Computed values

With PBEsol+D3(BJ), we obtain for TeF4 (P212121) (+1.5% shear strain between [001] and [010]) a directional harmonic mean hole mass ⟨1/m_h*⟩⁻¹ of 0.684 m_0.